DFT results

Calculations on an O atom (bonded to 1 In, 1 Ga and 1 Zn; to 2 In, 1 Ga and 1 Zn without the defect; 2.61 Å from the defect) at an O vacancy (charge 0; the missing O was bonded to 1 In, 1 Ga and 1 Zn; nearest metals In at 1.6 Å, Ga at 1.6 Å, Zn at 2.7 Å, Zn at 3.1 Å and Ga at 3.4 Å) in amorphous InGaZnO4 with DFT (r2SCAN) (remark: not checked against measurements; a learned potential made the glass; with the core hole its sign may differ) yield an initial-state O 1s binding energy relative to the average for oxygen in the defect-free film of -0.52 eV and an initial-state oxygen 1s core-electron binding energy minus that of the same atom without the defect of -0.58 eV.

Calculations on COH* dissociation to CO* + H* on the IrAl(110) surface exposing both Al and Ir with rev-vdW-DF2 (remark: not checked against measurements) yield a ΔE_r (each adsorbed species calculated separately) of -1.50 eV.

Calculations on the etch step (*Si)(*SiH)SiCl2 + HCl(g) → (*SiH)SiCl3 + *SiH (HCl breaking the Si-Si back bond; once the site has reacted with 1 HCl) on H-Si(110) surface with each top Si atom singly terminated (simulation cell of 1.25 nm²) with rev-vdW-DF2//r2SCAN+rVV10 (remark: not checked against measurements) yield an energy of adsorption before reaction (negative = favourable) of -0.24 eV and a product energy relative to the separated reactants of -1.85 eV.

With DD-r2SCAN, we obtain for F on O's site next to interstitial H in HfO2 (space group Pca21) (in its lowest form at each charge) (remark: the pair may not be bound; not checked against measurements) a lowest eigenvalue of the elastic dipole tensor in charge state +2, with the Fermi level at the VBM (positive for lattice expansion) of -2.0 eV, an elastic dipole P_mid (intermediate eigenvalue, positive for outward expansion of the crystal), charge +2, E_F = VBM of 5.6 eV and a largest principal value of the elastic dipole tensor in charge state +2 with the Fermi level at the VBM (positive for lattice expansion) of 7.2 eV.

With DFT-PBEsol, we obtain for charge-compensated Y/Si co-doped polar orthorhombic ZrO2 (Pca2_1) with Y on 6.25% and Si on 3.12% of cation sites and vacancies on 1.56% of O sites (σ = 0, single SQS configuration, Zr29Y2SiO63) (remark: not checked against measurements) a calculated bandgap (counting any defect levels) of 3.63 eV.

Calculations on the bcc Mo(110) / 7 atomic planes of hcp Ti(0001) / bcc Mo(110) junction (listed from the bottom up, matched at 15:14:15 surface cells, strained by up to 0.9%, close-packed rows parallel) with DFT (r2SCAN) (remark: this method missed its lab check; an idealized interface) yield a work of adhesion between the Ti and the upper Mo of 4.80 J/m².

Calculations on Mg substituting for one Ir atom in the outermost plane of stepped Ir(211) with BEEF-vdW on rescaled rev-vdW-DF2 geometries (remark: the same calculation in rev-vdW-DF2 missed its lab check on pure metals) yield a formation energy of substitutional Mg on the Ir site (referenced to the elemental solids) of -1.82 eV and an energy change on moving the impurity to this site from an equivalent site 4.6 Å below the surface of -1.32 eV.

With transition-state theory on optB88-vdW//r2SCAN+rVV10, we obtain for the reaction [C6H6N]* + MoCl5 → Cl* + [C6H6N]MoCl4 at a full inhibitor layer of aniline (bound by aniline + OH* → C6H6N* + H2O; 2.7 per nm²) on a-TiO2 slab with 4.1 surface OH per nm² (cell footprint 1.46 nm², gas pressure set to 10 Pa) (remark: not checked against measurements; from a constrained structure, not a true saddle; its electronic state is in doubt; one patch of a glass that a learned potential made; the products lie above the transition state; with estimated vibrations) an activation energy for reaction out of the adsorbed state from the Arrhenius equation at 400 °C of 0.14 eV and a decadic logarithm of the rate coefficient in s⁻¹ for reaction out of the adsorbed state at 400 °C of 12.1.

With ωB97M-V//r2SCAN+rVV10, we obtain for the ligand transfer F* + Hacac → acac* + HF, which hands acac to a top Zr atom (originally bonded to 6 F) on β-ZrF4 (100) surface (surface area of 1.54 nm² per cell) (remark: not checked against measurements) an adsorption energy of the reactant in the initial state, negative when bound of -1.98 eV, a reaction energy at infinite separation of both reactants and products of -1.09 eV, a ΔE from separated reactants to adsorbed products, prior to desorption of -1.56 eV, a product desorption energy of 0.47 eV and a ΔE (separated reactants → separated products, most stable surface structure found) of -1.19 eV.

Calculations on a Hf atom (in C12H15HfO; bonded to O and 10 C, and to O of the surface) of the adsorbed product of the step O-Hf(MeCp)2(OMe)* + H2O + H2O → O-Hf(MeCp)2(OH)* + MeOH + H2O (earlier: Hf(MeCp)2Me(OMe) binds at O-H and loses Me as CH4) on α-cristobalite SiO2(101) with 4.9 single silanols per nm² (coverage 0.61 per nm²) with PBEsol ΔSCF on r2SCAN+rVV10 geometries (remark: its lab check passed, but had no case like this; its calibration, in a metal, may not carry over; the product may have lower forms; less sure for a transition metal in a compound) yield a binding energy E_b of the hafnium 4f7/2 level with respect to the vacuum level of the surface without adsorbates (calibrated to one measured line) of 21.67 eV.

Calculations on the carbon self-interstitial next to an interstitial oxygen atom in 4H-SiC (space group P63mc) (4H, q = 0, C site (4 × Si at 1.88–1.90 Å)) with DFT (r2SCAN) yield a Bader charge on a single C atom at 3.3 Å from the defect centre of -2.72 e, a Bader charge on a single C atom at 3.4 Å from the defect centre of -2.72 e, a Bader charge on a single Si atom at 3.4 Å from the defect centre of 2.76 e, a Bader charge on a single C atom at 3.7 Å from the defect centre of -2.75 e and a Bader charge on a single C atom at 4.9 Å from the defect centre of -2.73 e.

With LDA + Landauer transport, we obtain for the fcc Ir(111) / ~10 Å melt-quenched Ti2ON / fcc Ir(111) junction (lowest-energy sample out of 3 small ones, listed bottom-up, close-packed directions aligned, the two leads aligned) (remark: the same calculation in r2SCAN missed its lab check on sharp joins of pure metals; a learned potential made the glass; its magnetic state is unsure) a spin-up resistance-area product of 10.0 fΩ m² and a spin-down areal resistance of 10.0 fΩ m².

Calculations on Al,Nb-codoped polar orthorhombic HfO2 (Pca2₁) with 3.12% Al and 3.12% Nb on the cation sites (zero external stress, single Hf30AlNbO64 SQS cell, concerted ferroelectric switching via tetragonal geometry) with r2SCAN+rVV10 (remark: the tetragonal structure is distorted) yield a volume per cation at the transition state of 33.24 Å^3 and a calculated bandgap (at the transition state) of 3.77 eV.

With RPBE-D3//r2SCAN+rVV10, we obtain for ZnMe2 adsorbed on fluorinated α-Al2O3(0001), with 15.3 bridging F per nm² (adsorbed as the whole molecule, 0.73 per square nanometre) (remark: not checked against measurements) an E_ad (negative values indicate attraction to the surface) of -0.32 eV.

With ωB97M-V//ωB97X-D3(BJ), we obtain for the loss of H⁻ from PHBr on gas-phase electron attachment to leave neutral PBr (remark: not checked against measurements) a reaction threshold energy from thermochemistry at 0 K of 2.32 eV.

With CCSD(T)//ωB97X-D3(BJ), we obtain for the removal of one hydrogen atom from an isolated AlH2 molecule to leave AlH (remark: not checked against measurements) a D_0 of 2.03 eV.